{"compound": "zinc-blende BN", "system": "hydrogen-on-nitrogen substitution", "method": "r²SCAN with HSE06 band edges", "most positive thermodynamically stable charge state [e]": 2, "lower limit of the stable charge states [e]": -2}
{"compound": "amorphous InGaZnO4 (cooled at 270 K/ps)", "system": "In atom (with a share of the trapped electrons; neighbours O at 2.22, 2.25, 2.25, 2.28 and 2.30 Å; nearest metal Ga at 2.92 Å; 1.92 Å from the defect) at an O vacancy (charge 0; the missing O was bonded to 1 In, 1 Ga and 2 Zn; nearest metals Ga at 1.5 Å, In at 1.9 Å, Zn at 2.2 Å, Zn at 2.5 Å and In at 3.5 Å)", "method": "LAK ΔSCF on r²SCAN geometries", "remark": "not checked against measurements; a learned potential made the glass", "core-electron binding energy shift ΔCEBE of In 3d from the In mean in the defect-free film [eV]": -0.14}
{"compound": "amorphous Al2O3 with 7.2 OH/nm²", "system": "reaction Hthd → thd* + H* (by O-H scission; Hthd = 2,2,6,6-tetramethyl-3,5-heptanedione (enol)), slab cell with a surface area of 2.22 nm²", "method": "optB88-vdW//r²SCAN+rVV10", "remark": "not checked against measurements; one patch of a glass that a learned potential made; the slab has a lower form", "E(adsorbed products) − E(separated reactants) [eV]": -0.74}
{"compound": "H-covered Si0.5Ge0.5(100) surface (2×1, 1 H on each dimer atom)", "system": "etch step (*Ge)(*GeH)(*Si)Si(OH) + H2O(g) → (*Ge)(*Si)Si(OH)2 + *GeH2 (H2O breaking the Si-Ge dimer bond), scission of the 2.46 Å bond at the Si center initially coordinated by one O (1.66 Å), one Si (2.36 Å) and two Ge (2.40, 2.46 Å), 1.22 nm² cell", "method": "transition-state theory on r²SCAN+rVV10", "remark": "this method missed its lab check on barriers; one random arrangement of the alloy", "log10 of the rate of passage through the TS in s⁻¹ per free site from the gas-phase reactant at 1 Torr and 25 °C": -10.0, "log10 of the rate of passage through the TS in s⁻¹ per free site from the gas-phase reactant at 1 Torr and 250 °C": -4.6, "log10 of the rate of passage through the TS in s⁻¹ per free site from the gas-phase reactant at 1 Torr and 600 °C": -1.6, "log base 10 of the per-second reaction rate constant of the adsorbed species at 25 °C": -7.3, "log base 10 of the per-second reaction rate constant of the adsorbed species at 250 °C": 1.0, "log base 10 of the per-second reaction rate constant of the adsorbed species at 600 °C": 5.5}
{"compound": "Si", "space_group": "Fd-3m", "system": "Fe on Si's site at the 90° Shockley partial, Burgers vector 1/6⟨112⟩, line along ⟨110⟩, glide plane (111), core structure: glide set, with the double-period reconstruction, one defect per 15.4 Å of line", "method": "HSE06 on r²SCAN geometries", "remark": "the same calculation in r2SCAN missed its lab check", "binding energy to the dislocation in charge state -1 (positive = attractive) [eV]": 1.00, "binding energy to the dislocation in charge state 0 (positive = attractive) [eV]": 1.01}
{"compound": "atomistic model 4 of SiO2 on the (001) surface of silicon", "system": "Si atom (bonded to 4 O at 1.53 to 1.69 Å; 1.5 Å from the defect's centre; 8.0 Å into the amorphous SiO2 from the interface) at an O dangling bond (backed by one Si) (charge -1; 7.5 Å into the amorphous SiO2 from the interface) in a stack", "method": "r²SCAN ΔSCF on HSE06 geometries", "remark": "atoms' shifts narrowly missed their lab check; one small model of the interface; the frozen core made Si's shifts 12% too large in test molecules; includes this model's interface dipole", "BE(Si 2p) − mean BE(Si 2p inside defect-free Si) [eV]": 1.06}
{"compound": "gaseous (CH3)2CC(O)OH", "method": "ωB97M-V//ωB97X-D3(BJ)", "remark": "not checked against measurements", "electron affinity (adiabatic) [eV]": 1.32}
{"compound": "CH2CC* → CH2* + C2* reaction on silicon-terminated MnP-type RhSi(011) (axes b < a < c)", "method": "rev-vdW-DF2", "remark": "this method missed its lab check", "barrier height from the adsorbed reactant to the transition state [eV]": 1.26}
{"compound": "aqueous oxidation of the Si-H bond of Si(OSiH3)3-H (a cluster model of silicon's native oxide) by HOCl", "system": "with 3 extra water molecules treated explicitly, 1 mol L⁻¹ etchant, oxidation via a multistep mechanism", "method": "ωB97M-V/SMD//B3LYP-D4", "remark": "this method missed its lab check", "Gibbs free energy of activation ΔG‡ at 25 °C for the greatest climb from the reactants or any previously reached minimum [kJ/mol]": 123.8, "base-10 logarithm of the per-bond Eyring rate in s⁻¹ at 25 °C and an etchant concentration of 1 mol L⁻¹": -8.9, "per-bond log_10(k_TST/L mol⁻¹ s⁻¹) at 25 °C in the dilute limit": -8.9}
{"compound": "NO adsorbed on tetragonal MoSi2(110) with mixed Mo/Si termination", "method": "r²SCAN+rVV10//rev-vdW-DF2", "remark": "the same calculation in rev-vdW-DF2 missed its lab check; some starts fell apart, so it may be short-lived", "adsorption energy E_ads (negative = bound) [eV]": -3.27, "formation energy E_f with respect to gaseous NH3, H2O and H2 [eV]": 1.19}
{"compound": "gaseous Si(iBu)Cl3⁻", "system": "doublet, anion of: trichloro(isobutyl)silane", "method": "ωB97X-D3(BJ)", "q_Hirshfeld(Si) [e]": 0.17, "Hirshfeld charge on the isobutyl ligand [e]": -0.24, "lowest Hirshfeld (stockholder) charge at any one chlorine centre [e]": -0.34, "maximum Hirshfeld partial charge among the Cl atoms [e]": -0.24, "unpaired spin population on silicon from Hirshfeld analysis": 0.54, "Hirshfeld spin population on the isobutyl ligand": 0.06}
{"compound": "MgO", "space_group": "Fm-3m", "system": "Bi on Mg's site, charge +1, no free-carrier scattering, 1e20 defects/cm³", "method": "PBEsol (partly with r²SCAN force constants) + T-matrix and Boltzmann transport", "remark": "the same calculation in r2SCAN missed its lab check on dopants that give free carriers", "mean rate of pure mass-difference scattering of phonons by defects at 2 THz [ns⁻¹]": 18, "mean rate of pure mass-difference scattering of phonons by defects at 3 THz [ns⁻¹]": 720, "mean rate of pure mass-difference scattering of phonons by defects at 4 THz [ns⁻¹]": 130, "mean rate of pure mass-difference scattering of phonons by defects at 6 THz [ns⁻¹]": 42, "mean rate of pure mass-difference scattering of phonons by defects at 8 THz [ns⁻¹]": 25, "mean rate of pure mass-difference scattering of phonons by defects at 12 THz [ns⁻¹]": 20}
{"compound": "bare Pt(111)", "system": "reaction Ru(chd)(CO)3 → C9H7O3Ru* + H* (by C-H scission; Ru(chd)(CO)3 = tricarbonyl(1,3-cyclohexadiene)ruthenium), 1.07 nm² cell", "method": "RPBE//r²SCAN+rVV10", "remark": "not checked against measurements; its electronic state is in doubt; other bonds change too", "ΔEr for forming the adsorbed products from the non-interacting reactants, with the surface annealed [eV]": -0.32}
{"compound": "the 180° domain wall on (010) in polar orthorhombic (Pca21) Hf0.5Zr0.5O2", "system": "with the tetragonal pattern kept and the polar layers shifted by half a cell, cations ordered in planes that alternate along c, at -2% biaxial strain across the polar axis", "method": "r²SCAN", "remark": "not checked against measurements", "wall energy [mJ/m²]": 366.4, "barrier to translate the whole wall by one step with each O remaining in its original cation tetrahedron [mJ/m²]": 85.9, "change in polarization across the wall, with oxygen staying in its cation tetrahedron [μC cm⁻²]": 117.6}
{"compound": "the gas-phase dissociative ionization e⁻ + GaCl2(OSiH3) → GaCl2 + SiH3O⁺ (rearranged) + 2 e⁻", "method": "PBE0-D3(BJ)//ωB97X-D3(BJ)", "remark": "not checked against measurements", "0 K thermochemical limit for the reaction [eV]": 10.48}
{"compound": "XeF2 adsorbed on Ru(0001)-(2×2)-O with 0.25 ML O in hcp hollows", "system": "coverage 0.99 per nm², reacted: split into Xe (on Ru) and 2 × F (on Ru), 2 Xe-F bonds opened", "method": "r²SCAN+rVV10", "Σq_Bader over the original adsorbate atoms [e]": -1.14, "adsorption-induced work function change [eV]": 0.17}